rev-vdW-DF2 predicts that bond scission in SiH3SiH2* giving SiH3* and SiH2* on the Si-terminated (110) facet of Mo3Si bearing 14.8 Si adatoms per nm² (1.35 nm² cell) (remark: this method missed its lab check on clean surfaces' barriers; the surface itself rearranges; an adsorbed state may be short-lived; the layer has a lower arrangement that the search missed) has a transition-state energy relative to the separately adsorbed products of 1.49 eV. HSE gives a nearest-neighbor Ca_Al–H_i pair in 2H-AlN (net spin 0 μB at charge 0 and 1 μB at charge -1, in a metastable form at charge -1) (remark: one charge is never the lowest (negative U); one vibration describes it poorly; from an extrapolated curve; such values missed their lab check) a Huang–Rhys S of the final charge state -1 after a vertical transition at the geometry of charge state 0 of 23.